{"formula": "Si-I", "case": "Rh in an interstitial position (Rh_i), charge 0, spin 1/2, about C2v symmetry, nucleus: Si with 4 Si at 2.35 to 2.36 Å, 4.44 Å from the atom with the most spin, mean of 4 alike", "xc": "HSE06", "remark": "sensitive to the k-mesh; the isotropic part lacks core polarization", "smallest-magnitude principal value of the ²⁹Si hyperfine tensor [MHz]": -10.6, "²⁹Si hyperfine parameter A2 (principal values ordered by magnitude) [MHz]": -11.2, "²⁹Si principal hyperfine coupling constant of largest magnitude [MHz]": -16.3}